DFT results

We ran transition-state theory on optB88-vdW//r2SCAN+rVV10 on the reaction MoF4(μ-O)* + H2 → MoHF3(μ-O)* + HF on Si(100)-(2×1), with one H on each dimer atom, carrying the product of MoOF4 → MoOF4* (with new covalent bonds, with further changes of bonds) (1.18 nm² cell, gas at 10 Pa) (remark: not checked against measurements; a higher saddle may lie on the way; other bonds change too; the precursor's own reaction is doubtful; the saddle may be that of another motion) and found that its Arrhenius activation energy of the surface reaction starting from the adsorbed state at 250 °C is 0.80 eV, its log k (base 10, k in s⁻¹) for the surface reaction from the adsorbed state at 250 °C is 6.0, its log10 of the reverse rate constant in s⁻¹ at 250 °C is 12.7 and its log10 of the reaction probability per impingement at T = 250 °C is -8.2.

We ran transition-state theory on optB88-vdW//r2SCAN+rVV10 on the reaction Ru(EtCp)2 → C14H17Ru* + H* (by C-H scission; Ru(EtCp)2 = bis(ethylcyclopentadienyl)ruthenium) at a full inhibitor layer of aniline (bound by aniline → C6H6N* + ½ H2; 3.3 per nm²) on bare Ru(10-10) surface (0.92 nm² cell, gas at 10 Pa) (remark: not checked against measurements; crowded by its periodic images; its electronic state is in doubt; r2SCAN+rVV10's magnetism here may be an artefact; the inhibitors move aside, over an unknown barrier; with estimated vibrations) and found that its Arrhenius activation energy of the surface reaction starting from the adsorbed state at 250 °C is 1.85 eV and its log k (base 10, k in s⁻¹) for the surface reaction from the adsorbed state at 250 °C is -4.2.

We ran transition-state theory on r2SCAN+rVV10 on the reaction Hf(MeCp)2Me2 → C14H19Hf* + H* (by C-H scission, on the surface's metal atoms; Hf(MeCp)2Me2 = dimethylbis(methylcyclopentadienyl)hafnium) on clean TiN (100) facet (1.78 nm² cell, gas at 10 Pa) (remark: this method missed its lab check on sticking probabilities) and found that its Arrhenius activation energy of the surface reaction starting from the adsorbed state at 250 °C is 1.28 eV, its log₁₀ of the Arrhenius prefactor for the surface reaction starting from the adsorbed state, in s⁻¹, at 250 °C is 12.3, its log k (base 10, k in s⁻¹) for the surface reaction from the adsorbed state at 250 °C is -0.1 and its log10 of the reaction probability per impingement at T = 250 °C is -7.3.

We ran transition-state theory on rev-vdW-DF2//r2SCAN+rVV10 on the reaction Mo(NtBu)2(NMe2)* + H2 → MoH(NtBu)2* + HNMe2 on hydroxylated monoclinic ZrO2(-111), with 4.5 bridging OH per nm², carrying the product of O-H* + Mo(NtBu)2(NMe2)2 → O-Mo(NtBu)2(NMe2)* + HNMe2 (1.33 nm² cell, gas at 10 Pa) (remark: not checked against measurements) and found that its Arrhenius activation energy of the surface reaction starting from the adsorbed state at 250 °C is 1.65 eV, its log k (base 10, k in s⁻¹) for the surface reaction from the adsorbed state at 250 °C is -5.3, its log10 of the reverse rate constant in s⁻¹ at 250 °C is -1.1, its Arrhenius-form activation energy for release of the gaseous product from the surface at 250 °C is 0.64 eV, its log10(k<sub>des</sub>/s⁻¹) of the gaseous product at 250 °C is 11.5 and its log10 of the reaction probability per impingement at T = 250 °C is -18.4.

When the reaction C8H11O3Si* + H2O → C8H12O3Si + OH* at a full inhibitor layer of trimethoxy(phenyl)silane (bound by SiPh(OMe)3 + H* → SiC8H11O2* + CH4O; 2.5 per nm²) on amorphous HfO2 with 6.7 OH per nm² (1.19 nm² cell, gas at 10 Pa) is calculated with transition-state theory on HSE06-D3(BJ)//r2SCAN+rVV10 (remark: r2SCAN+rVV10 missed its lab check on layers' densities and losses; a higher saddle may lie on the way; an unconfirmed saddle; one patch of a glass that a learned potential made; with estimated vibrations), the Arrhenius activation energy of the surface reaction starting from the adsorbed state at 250 °C is 1.12 eV, the log k (base 10, k in s⁻¹) for the surface reaction from the adsorbed state at 250 °C is 4.5 and the log10 of the reaction probability per impingement at T = 250 °C is -8.9.

When the reaction [C4H12NSi]* + CoCp(CO)2 → [C4H12NSi]Co(C5H5)(CO)* + CO (CoCp(CO)2 = dicarbonyl(cyclopentadienyl)cobalt) at a full inhibitor layer of bis(dimethylamino)dimethylsilane (bound by SiMe2(NMe2)2 + H* → SiC4H12N* + C2H7N; 2.1 per nm²), less one molecule per cell, on amorphous SiO<sub>2</sub> surface with an OH density of 4.1 nm⁻² (1.45 nm² cell, gas at 10 Pa) is calculated with transition-state theory on ωB97M-V//r2SCAN+rVV10 (remark: not checked against measurements; its electronic state is in doubt; one patch of a glass that a learned potential made; the reference layer relaxed to a lower form; the slab has a lower form; with estimated vibrations), the Arrhenius activation energy of the surface reaction starting from the adsorbed state at 250 °C is 1.52 eV, the log k (base 10, k in s⁻¹) for the surface reaction from the adsorbed state at 250 °C is -1.8, the log10 of the reverse rate constant in s⁻¹ at 250 °C is 10.0 and the log10 of the reaction probability per impingement at T = 250 °C is -13.2.

We ran transition-state theory on optB88-vdW//r2SCAN+rVV10 on the reaction Ru(tmm)(CO)3 → C7H5O3Ru* + H* (by C-H scission; Ru(tmm)(CO)3 = tricarbonyl(trimethylenemethane)ruthenium) at a full inhibitor layer of 3-hexyne (bound by hexyne → C6H9* + ½ H2; 3.0 per nm²), less one molecule per cell, on bare Pt(111) surface (1.67 nm² cell, gas at 10 Pa) (remark: not checked against measurements; with estimated vibrations) and found that its Arrhenius activation energy of the surface reaction starting from the adsorbed state at 250 °C is 0.51 eV, its log k (base 10, k in s⁻¹) for the surface reaction from the adsorbed state at 250 °C is 8.2, its log10 of the reverse rate constant in s⁻¹ at 250 °C is 9.2 and its log10 of the reaction probability per impingement at T = 250 °C is -9.3.

We ran transition-state theory on optB88-vdW//r2SCAN+rVV10 on the reaction [C4H9S]* + CoCp2 → C5H5* + [C4H9S]Co(C5H5) (CoCp2 = bis(cyclopentadienyl)cobalt) at a full inhibitor layer of butanethiol (bound by BuSH → C4H9S* + ½ H2; 6.1 per nm²) on bare Co(0001) surface (1.47 nm² cell, gas at 10 Pa) (remark: not checked against measurements; a structure isn't fully relaxed; an inhibitor lifts off the surface, over an unknown barrier; from a constrained structure, not a true saddle; its electronic state is in doubt; with estimated vibrations) and found that its Arrhenius activation energy of the surface reaction starting from the adsorbed state at 250 °C is 4.70 eV and its log k (base 10, k in s⁻¹) for the surface reaction from the adsorbed state at 250 °C is -34.1.

We ran transition-state theory on r2SCAN+rVV10 on the reaction [C3H4F3S]* + HfCl4 → Cl* + [C3H4F3S]HfCl3 at a full inhibitor layer of CF3C2H4SH (bound by CF3C2H4SH → C3H4SF3* + ½ H2; 6.1 per nm²) on bare Cu(111) surface (1.48 nm² cell, gas at 10 Pa) (remark: not checked against measurements; a higher saddle may lie on the way; a surface atom is drawn up, over an unknown barrier; an inhibitor lifts off the surface, over an unknown barrier; from a constrained structure, not a true saddle; the products lie above the transition state; with estimated vibrations) and found that its Arrhenius activation energy of the surface reaction starting from the adsorbed state at 250 °C is 2.74 eV, its log₁₀ of the Arrhenius prefactor for the surface reaction starting from the adsorbed state, in s⁻¹, at 250 °C is 12.7, its log k (base 10, k in s⁻¹) for the surface reaction from the adsorbed state at 250 °C is -13.7 and its log10 of the reaction probability per impingement at T = 250 °C is -28.2.

When the reaction Hf(MeCp)2Me(OMe) → C14H19HfO* + H* (by C-H scission; Hf(MeCp)2Me(OMe) = methoxo(methyl)bis(methylcyclopentadienyl)hafnium) at a full inhibitor layer of butanethiol (bound by BuSH → C4H9S* + ½ H2; 6.1 per nm²) on bare W(110) (1.48 nm² cell, gas at 10 Pa) is calculated with transition-state theory on optB88-vdW//r2SCAN+rVV10 (remark: not checked against measurements; from a constrained structure, not a true saddle; with estimated vibrations), the Arrhenius activation energy of the surface reaction starting from the adsorbed state at 250 °C is 7.73 eV, the log k (base 10, k in s⁻¹) for the surface reaction from the adsorbed state at 250 °C is -63.7 and the log10 of the reaction probability per impingement at T = 250 °C is -76.3.

We ran transition-state theory on optB88-vdW//r2SCAN+rVV10 on the reaction MoF6 → MoF5* + F* (with one of the surface's O pulled off it and onto the Mo) on amorphous InGaZnO4 with 6.9 OH per nm² (1.16 nm² cell, gas at 10 Pa) (remark: r2SCAN+rVV10 missed its lab check on sticking probabilities; a lower, reacted state exists; an approximate top, which may be no true saddle; includes a rearrangement of the surface; one patch of a glass that a learned potential made; other bonds change too; the saddle covers only part of the step; the saddle may be that of another motion; the slab has a lower form; with estimated vibrations) and found that its Arrhenius activation energy of the surface reaction starting from the adsorbed state at 250 °C is 0.06 eV, its log k (base 10, k in s⁻¹) for the surface reaction from the adsorbed state at 250 °C is 12.8 and its log10 of the one-way (forward) rate per site in s⁻¹ at 250 °C, with no reverse reaction is 4.2.

When the reaction MoOF3* + H2 → MoHOF2* + HF on wurtzite CoO(0001) with 5.7 bridging OH per nm² (a model of cobalt's native oxide), carrying the product of MoOF4 → MoOF3* + F* (1.40 nm² cell, gas at 10 Pa) is calculated with transition-state theory on HSE06-D3(BJ)//r2SCAN+rVV10 (remark: not checked against measurements; a lower path may exist; a spin crossing wasn't calculated; the precursor's own reaction is doubtful; the products lie above the transition state; the saddle covers only part of the step), the Arrhenius activation energy of the surface reaction starting from the adsorbed state at 250 °C is 1.51 eV, the log k (base 10, k in s⁻¹) for the surface reaction from the adsorbed state at 250 °C is -2.8 and the log10 of the reaction probability per impingement at T = 250 °C is -16.4.

When the reaction MoF6 → MoF4* + F* + F* at a full inhibitor layer of acetylacetone (enol) (bound by Hacac → C5H7O2* + ½ H2; 3.3 per nm²) on bare Mo(110) surface (1.54 nm² cell, gas at 10 Pa) is calculated with transition-state theory on rev-vdW-DF2//r2SCAN+rVV10 (remark: not checked against measurements; each molecule is taken to wait as the bound ion; the adsorbed precursor is ionized, so this holds only at about one per cell; the inhibitors move aside, over an unknown barrier; with estimated vibrations), the Arrhenius activation energy of the surface reaction starting from the adsorbed state at 400 °C is 1.17 eV, the log k (base 10, k in s⁻¹) for the surface reaction from the adsorbed state at 400 °C is 3.6 and the log10 of the one-way (forward) rate per site in s⁻¹ at 400 °C, with no reverse reaction is 1.7.

When the reaction N-H* + Hf(NMe2)4 → N-Hf(NMe2)3* + HNMe2 (Hf(NMe2)4 = tetrakis(dimethylamido)hafnium) on θ-TaN(0001), with a full layer of NH in the places of the next N (0.89 nm² cell, gas at 10 Pa) is calculated with transition-state theory on optB88-vdW//r2SCAN+rVV10 (remark: r2SCAN+rVV10 missed its lab check on sticking probabilities; a structure isn't fully relaxed; crowded by its periodic images; its electronic state is in doubt), the Arrhenius activation energy of the surface reaction starting from the adsorbed state at 250 °C is 0.87 eV, the log k (base 10, k in s⁻¹) for the surface reaction from the adsorbed state at 250 °C is 0.1 and the log10 of the reverse rate constant in s⁻¹ at 250 °C is 7.0.

We ran transition-state theory on optB88-vdW//r2SCAN+rVV10 on the reaction O-H* + Ru(chd)(CO)3 → O-Ru(CO)3(chd·H)* (Ru(chd)(CO)3 = tricarbonyl(1,3-cyclohexadiene)ruthenium) on amorphous WO<sub>3</sub>, OH coverage 4.1 nm⁻² (native WOx model) (1.46 nm² cell, gas at 10 Pa) (remark: r2SCAN+rVV10 missed its lab check on sticking probabilities; a higher saddle may lie on the way; one patch of a glass that a learned potential made) and found that its Arrhenius activation energy of the surface reaction starting from the adsorbed state at 250 °C is 0.73 eV, its log k (base 10, k in s⁻¹) for the surface reaction from the adsorbed state at 250 °C is 4.8, its log10 of the reverse rate constant in s⁻¹ at 250 °C is 5.2 and its log10 of the one-way (forward) rate per site in s⁻¹ at 250 °C, with no reverse reaction is -1.4.

When the reaction Co(C5H5)(CO)* + H2 → Co(C5H5)(CO)(H2) (which leaves the surface, with the co-reactant's H-H bond parted) on amorphous Si3N4 with 4.3 NH2 and 4.3 NH per nm², carrying the product of CoCp(CO)2 → Co(C5H5)(CO)* + CO (1.16 nm² cell, gas at 10 Pa) is calculated with transition-state theory on optB88-vdW//r2SCAN+rVV10 (remark: not checked against measurements; a lower path may exist; a spin crossing wasn't calculated; a structure isn't fully relaxed; its edge-sharing tetrahedra may be unusually reactive; its electronic state is in doubt; one patch of a glass that a learned potential made; the precursor's own reaction is doubtful; the slab has a lower form), the Arrhenius activation energy of the surface reaction starting from the adsorbed state at 250 °C is 1.11 eV, the log k (base 10, k in s⁻¹) for the surface reaction from the adsorbed state at 250 °C is 2.1, the log10 of the reverse rate constant in s⁻¹ at 250 °C is 3.6 and the log10 of the reaction probability per impingement at T = 250 °C is -11.0.

When the reaction aniline → NHPh* + H* (by N-H scission) on Ge(100)-(2×1) with H-Ge-Ge-H surface dimers (one H per dimer atom) (1.28 nm² cell, gas at 10 Pa) is calculated with transition-state theory on optB88-vdW//r2SCAN+rVV10 (remark: r2SCAN+rVV10 missed its lab check on sticking probabilities), the Arrhenius activation energy of the surface reaction starting from the adsorbed state at 250 °C is 0.98 eV, the log k (base 10, k in s⁻¹) for the surface reaction from the adsorbed state at 250 °C is 2.0, the log10 of the reverse rate constant in s⁻¹ at 250 °C is 6.4 and the log10 of the one-way (forward) rate per site in s⁻¹ at 250 °C, with no reverse reaction is -6.1.

When the reaction Ru(PhEt)(Et-chd·H)* + H2 → RuH(PhEt)(Et-chd·H)* + H* (with that H on an atom that held the fragment) on amorphous TiO2 with 4.1 OH per nm², carrying the product of O-H* + Ru(PhEt)(Et-chd) → O-Ru(PhEt)(Et-chd·H)* (1.46 nm² cell, gas at 10 Pa) is calculated with transition-state theory on r2SCAN+rVV10 (remark: not checked against measurements; a lower path may exist; one patch of a glass that a learned potential made; the precursor's own reaction is doubtful; with estimated vibrations), the Arrhenius activation energy of the surface reaction starting from the adsorbed state at 250 °C is 1.23 eV and the log10 of the one-way (forward) rate per site in s⁻¹ at 250 °C, with no reverse reaction is -7.6.

We ran transition-state theory on optB88-vdW//r2SCAN+rVV10 on the reaction [C4H9S]* + HfCl4 → Cl* + [C4H9S]HfCl3 at a full inhibitor layer of butanethiol (bound by BuSH → C4H9S* + ½ H2; 6.5 per nm²) on clean NiAl (110) facet (0.92 nm² cell, gas at 10 Pa) (remark: not checked against measurements; a higher saddle may lie on the way; an inhibitor lifts off the surface, over an unknown barrier; an unconfirmed saddle; with estimated vibrations) and found that its Arrhenius activation energy of the surface reaction starting from the adsorbed state at 250 °C is 1.27 eV, its log k (base 10, k in s⁻¹) for the surface reaction from the adsorbed state at 250 °C is 0.2, its log10 of the reverse rate constant in s⁻¹ at 250 °C is 2.1 and its log10 of the reaction probability per impingement at T = 250 °C is -13.0.

We ran transition-state theory on HSE06-D3(BJ)//r2SCAN+rVV10 on the reaction O-H* + RuO4 → O-RuO3(OH)* on amorphous Al<sub>2</sub>O<sub>3</sub> surface with an OH density of 7.2 nm⁻² (1.11 nm² cell, gas at 10 Pa) (remark: r2SCAN+rVV10 missed its lab check on sticking probabilities; includes a surface proton's move; its electronic state is in doubt; one patch of a glass that a learned potential made; the slab has a lower form) and found that its Arrhenius activation energy of the surface reaction starting from the adsorbed state at 250 °C is 1.78 eV, its log k (base 10, k in s⁻¹) for the surface reaction from the adsorbed state at 250 °C is -5.3 and its log10 of the one-way (forward) rate per site in s⁻¹ at 250 °C, with no reverse reaction is -9.4.

We ran transition-state theory on r2SCAN+rVV10 on the reaction O-H* + HfCl4 → O-HfCl3* + HCl on OH/H-terminated Si<sub>0.5</sub>Ge<sub>0.5</sub>(100) (Si-OH and Ge-H on every dimer, alternating from side to side along the row) (1.22 nm² cell, gas at 10 Pa) (remark: this method missed its lab check on sticking probabilities; one random arrangement of the alloy) and found that its Arrhenius activation energy of the surface reaction starting from the adsorbed state at 250 °C is 0.61 eV, its log₁₀ of the Arrhenius prefactor for the surface reaction starting from the adsorbed state, in s⁻¹, at 250 °C is 12.8, its log k (base 10, k in s⁻¹) for the surface reaction from the adsorbed state at 250 °C is 7.0, its log10 of the reverse rate constant in s⁻¹ at 250 °C is 9.5 and its log10 of the reaction probability per impingement at T = 250 °C is -0.1.

We ran transition-state theory on HSE06-D3(BJ)//r2SCAN+rVV10 on the reaction [C4H10O3P]* + Ru(tmm)(CO)3 → [C4H10O3P]Ru(tmm)(CO)2* + CO (Ru(tmm)(CO)3 = tricarbonyl(trimethylenemethane)ruthenium) at a full inhibitor layer of butylphosphonic acid (bound by BuPO3H2 + OH* → PC4H10O3* + H2O; 3.4 per nm²), less one molecule per cell, on amorphous MoO<sub>3</sub> with 4.1 OH/nm² (model of the native oxide on Mo) (1.46 nm² cell, gas at 10 Pa) (remark: not checked against measurements; a structure isn't fully relaxed; from a constrained structure, not a true saddle; its electronic state is in doubt; may be too low, as electrons probably enter the slab's coarsely sampled conduction band; one patch of a glass that a learned potential made; the reference layer relaxed to a lower form; with estimated vibrations) and found that its Arrhenius activation energy of the surface reaction starting from the adsorbed state at 250 °C is 2.00 eV, its log k (base 10, k in s⁻¹) for the surface reaction from the adsorbed state at 250 °C is -6.1, its log10 of the reverse rate constant in s⁻¹ at 250 °C is 4.3 and its log10 of the reaction probability per impingement at T = 250 °C is -19.0.